DFT results

HgCu2SbS4 in #121
functional: DFT-r2SCAN
remark: doubtful: the average over energy may be far from the value at the Fermi level itself, and can even change the other way
D(E) averaged from about 0.4 eV below to about 0.4 eV above E_F: 0.308 states/eV per atom

TaCoIr in #47, (1+1) SL
functional: DFT-r2SCAN
average volume per atom: 14.0 Å^3/atom

CuAu-ordered copper indium disulfide in #115
functional: DFT-HSE06
theoretical band gap E_g: 1.21 eV
experimental value: CuInS2 (I-42d): band gap 1.56 eV

hexagonal gadolinium sesquioxide in #164
functional: DFT-r2SCAN
E_f: -3.74 eV atom⁻¹
experimental value: Gd2O3 (Ia-3): formation enthalpy -1819.6 kJ/mol (298.15 K)

Ba6S5 in C2/m
functional: DFT-r2SCAN
density: 4.104 g/cm3
average nearest-neighbor distance: 3.176 angstrom
unit cell dimension a: 7.874 angstrom
b lattice parameter: 13.63 angstrom
lattice parameter c: 7.872 angstrom
conventional unit-cell parameter β: 109.5 °

Hf2CoNi in #11
functional: N12
D(E) averaged from about 0.4 eV below to about 0.4 eV above E_F: 0.743 states/eV per atom

LiCuAl2Se2S2 in #5, (1+1) SL
functional: DFT-HSE06
density: 3.484 g/cm3
average nearest-neighbor distance: 2.326 angstrom
unit cell dimension a: 7.823 angstrom
b lattice parameter: 10.65 angstrom
lattice parameter c: 5.523 angstrom
conventional unit-cell parameter β: 134.1 °

Ni8N in #225
functional: SOGGA
D(E) averaged from about 0.4 eV below to about 0.4 eV above E_F: 1.514 states/eV per atom
spin polarization P close to the Fermi level: -32.99 %
maximum site-projected spin moment: 0.623 Bohr magnetons

beta-plumbous oxide
functional: DD-RSH-CAM
theoretical band gap E_g: 3.24 eV
experimental value: band gap 2.67 eV (orthorhombic, 300 K, indirect)

ZrSnO4 in P-421m, 2 + 2 superlattice
functional: DFT-HSE06
hole effective mass (harmonic mean over directions): 1.680 m₀

Y2NiRh in #59, (2+2) SL
functional: DFT-r2SCAN
density: 6.507 g/cm3
average nearest-neighbor distance: 2.716 angstrom
unit cell dimension a: 4.245 angstrom
b lattice parameter: 5.522 angstrom
lattice parameter c: 14.78 angstrom
average bond length from Ni to its 8 closest atoms: 2.806 angstrom

Fe6AlGa in P4/mmm, 1 + 1 superlattice
functional: DFT-HSE06
remark: doubtful: it includes the strain energy of another functional's geometry
E_f: -0.01 eV atom⁻¹

CePtSi in #109
functional: DFT-HSE06
E_f: -1.24 eV atom⁻¹

CsKBa2Sb2 in #164, (1+1) SL
functional: LMBJ
conduction-band effective mass: 0.43 m₀

MoWCoNi in #129, (1+1) SL
functional: DFT-r2SCAN
net magnetic moment μ: 0.25 μ_B/atom

Zr2Mn2Co2SnPb in Pmn21, 2 + 2 superlattice
functional: DFT-PBEsol
remark: doubtful: the cells may be in different spin or electronic states, so their differences needn't come from the stated change
average volume per atom: 15.5 Å^3/atom

Cu6TiIn in #25, (1+1) SL
functional: DFT-r2SCAN
E_f: -0.01 eV atom⁻¹

Ba2Pt2InSnGe4 in #99, (1+1) SL
functional: DFT-r2SCAN
average volume per atom: 23.5 Å^3/atom

CoInSn in #127, (1+1) SL
functional: MACE-MPA-0 (machine-learned potential)
average volume per atom: 18.6 Å^3/atom

MgSnO3 in Cmcm
functional: evGW0@r2SCAN
median photon energy of the optical transitions: 11.72 eV

Hf4MnFeIr2 in #123, (1+1) SL
functional: SevenNet-0 (machine-learned potential)
Voigt–Reuss–Hill shear modulus: 14.34 GPa
Hill Young's modulus E_H: 41.82 GPa
ν_H: 0.459
speed of sound (longitudinal, polycrystalline): 3.529 km/s
v_t (polycrystal): 0.976 km/s
Debye temperature (elastic): 129.8 K

Co2Al2SiGe in P4mm, 1 + 1 superlattice
functional: DFT-PBEsol
density: 5.611 g/cm3
average nearest-neighbor distance: 2.402 angstrom
unit cell dimension a: 3.834 angstrom
lattice parameter c: 5.486 angstrom
average bond length from Ge to its 10 closest atoms: 2.604 angstrom
average bond length from Si to its 10 closest atoms: 2.572 angstrom

LiMgIr4Sn4 in #25, (1+1) SL
functional: DFT-HSE06
D(E) averaged from about 0.4 eV below to about 0.4 eV above E_F: 0.314 states/eV per atom

Ag5Pd5Sn2 in #51, (2+2) SL
functional: DFT-r2SCAN
optical reflectivity at a wavelength of 589 nm: 62.92 %
real part of the complex refractive index at 589 nm: 1.889
k at 589 nm: 3.468
real part of the complex refractive index at 193 nm: 1.223
k at 193 nm: 1.579